Relaxed structures from a DFT study of CHC(C)O adsorbed on Ir(100)

They can include metastable forms and reference structures, such as a clean host or a free molecule. Learned potentials proposed many of the starting structures, and made any amorphous part.

A slab (C3HIr80O), relaxed in rev-vdW-DF2 with the first 48 atoms held:
85
Lattice="10.9144 0 0 0 10.9144 0 0 0 25" pbc="T T F"
Ir 0 0 6
Ir 2.729 0 6
Ir 5.457 0 6
Ir 8.186 0 6
Ir 0 2.729 6
Ir 2.729 2.729 6
Ir 5.457 2.729 6
Ir 8.186 2.729 6
Ir 0 5.457 6
Ir 2.729 5.457 6
Ir 5.457 5.457 6
Ir 8.186 5.457 6
Ir 0 8.186 6
Ir 2.729 8.186 6
Ir 5.457 8.186 6
Ir 8.186 8.186 6
Ir 1.364 1.364 7.929
Ir 4.093 1.364 7.929
Ir 6.822 1.364 7.929
Ir 9.55 1.364 7.929
Ir 1.364 4.093 7.929
Ir 4.093 4.093 7.929
Ir 6.822 4.093 7.929
Ir 9.55 4.093 7.929
Ir 1.364 6.822 7.929
Ir 4.093 6.822 7.929
Ir 6.822 6.822 7.929
Ir 9.55 6.822 7.929
Ir 1.364 9.55 7.929
Ir 4.093 9.55 7.929
Ir 6.822 9.55 7.929
Ir 9.55 9.55 7.929
Ir 0 0 9.859
Ir 2.729 0 9.859
Ir 5.457 0 9.859
Ir 8.186 0 9.859
Ir 0 2.729 9.859
Ir 2.729 2.729 9.859
Ir 5.457 2.729 9.859
Ir 8.186 2.729 9.859
Ir 0 5.457 9.859
Ir 2.729 5.457 9.859
Ir 5.457 5.457 9.859
Ir 8.186 5.457 9.859
Ir 0 8.186 9.859
Ir 2.729 8.186 9.859
Ir 5.457 8.186 9.859
Ir 8.186 8.186 9.859
Ir 1.356 1.37 11.802
Ir 4.093 1.37 11.808
Ir 6.83 1.37 11.802
Ir 9.55 1.365 11.812
Ir 1.358 4.093 11.807
Ir 4.093 4.084 11.817
Ir 6.827 4.093 11.807
Ir 9.55 4.1 11.82
Ir 1.372 6.818 11.837
Ir 4.093 6.822 11.832
Ir 6.814 6.818 11.836
Ir 9.55 6.823 11.832
Ir 1.363 9.548 11.814
Ir 6.823 9.548 11.814
Ir 9.55 9.543 11.822
Ir 4.093 9.558 11.816
Ir 0.002 0.003 13.633
Ir 2.721 0.022 13.624
Ir 5.465 0.023 13.624
Ir 8.184 0.003 13.633
Ir 0 2.724 13.635
Ir 2.721 2.71 13.632
Ir 5.465 2.71 13.632
Ir 8.186 2.724 13.635
Ir 0.006 5.452 13.641
Ir 8.179 5.452 13.641
Ir 0.007 8.192 13.643
Ir 8.179 8.192 13.643
Ir 2.728 8.238 13.717
Ir 5.457 8.237 13.717
Ir 2.685 5.434 13.757
Ir 5.5 5.436 13.756
C 4.092 5.804 15.01
C 4.093 8.201 15.296
C 4.091 6.889 16.039
H 4.093 9.056 15.988
O 4.089 6.758 17.243

A slab (C3HIr80O), relaxed in rev-vdW-DF2 with the first 48 atoms held:
85
Lattice="10.9144 0 0 0 10.9144 0 0 0 25" pbc="T T F"
Ir 0 0 6
Ir 2.729 0 6
Ir 5.457 0 6
Ir 8.186 0 6
Ir 0 2.729 6
Ir 2.729 2.729 6
Ir 5.457 2.729 6
Ir 8.186 2.729 6
Ir 0 5.457 6
Ir 2.729 5.457 6
Ir 5.457 5.457 6
Ir 8.186 5.457 6
Ir 0 8.186 6
Ir 2.729 8.186 6
Ir 5.457 8.186 6
Ir 8.186 8.186 6
Ir 1.364 1.364 7.929
Ir 4.093 1.364 7.929
Ir 6.822 1.364 7.929
Ir 9.55 1.364 7.929
Ir 1.364 4.093 7.929
Ir 4.093 4.093 7.929
Ir 6.822 4.093 7.929
Ir 9.55 4.093 7.929
Ir 1.364 6.822 7.929
Ir 4.093 6.822 7.929
Ir 6.822 6.822 7.929
Ir 9.55 6.822 7.929
Ir 1.364 9.55 7.929
Ir 4.093 9.55 7.929
Ir 6.822 9.55 7.929
Ir 9.55 9.55 7.929
Ir 0 0 9.859
Ir 2.729 0 9.859
Ir 5.457 0 9.859
Ir 8.186 0 9.859
Ir 0 2.729 9.859
Ir 2.729 2.729 9.859
Ir 5.457 2.729 9.859
Ir 8.186 2.729 9.859
Ir 0 5.457 9.859
Ir 2.729 5.457 9.859
Ir 5.457 5.457 9.859
Ir 8.186 5.457 9.859
Ir 0 8.186 9.859
Ir 2.729 8.186 9.859
Ir 5.457 8.186 9.859
Ir 8.186 8.186 9.859
Ir 1.372 1.357 11.775
Ir 4.086 1.354 11.836
Ir 6.819 1.365 11.822
Ir 9.549 1.372 11.812
Ir 1.357 4.094 11.812
Ir 4.09 4.087 11.815
Ir 6.819 4.091 11.815
Ir 9.536 4.107 11.801
Ir 1.363 6.824 11.822
Ir 4.092 6.814 11.817
Ir 6.824 6.819 11.809
Ir 9.552 6.824 11.815
Ir 4.098 9.545 11.821
Ir 1.375 9.557 11.836
Ir 6.829 9.551 11.817
Ir 9.556 9.553 11.814
Ir 8.2 0.001 13.635
Ir 5.453 2.733 13.636
Ir 8.185 2.736 13.634
Ir 2.727 5.443 13.635
Ir 5.455 5.452 13.636
Ir 8.182 5.461 13.635
Ir 10.907 5.458 13.634
Ir 2.736 8.152 13.638
Ir 5.47 8.173 13.635
Ir 8.191 8.188 13.636
Ir 10.91 8.191 13.637
Ir 5.492 10.907 13.638
Ir 0.019 0.029 13.7
Ir 2.699 2.71 13.7
Ir 10.901 2.742 13.697
Ir 2.791 10.853 13.831
C 1.232 1.494 14.703
C 2.726 0.017 15.732
C 1.695 1.036 16.078
H 3.284 10.382 16.5
O 1.319 1.407 17.17
